compound  symmetry  theory  result  expt.
wurtzite zinc oxide  P63mc  PBE+D3  electronic permittivity 5.15  electronic permittivity 3.72 (wurtzite, low temperature)
cubic perovskite strontium germanate  -  MS2  lattice constant a 3.797 Å  -